Computed values

We ran r2SCAN on oxygen diffusion along the Σ=13 (510)[001] symmetric tilt boundary of body-centred cubic W (remark: this method missed its lab check) and found that its energy change on segregation from the lowest-energy site in bulk W (negative if energetically favourable) is -3.44 eV.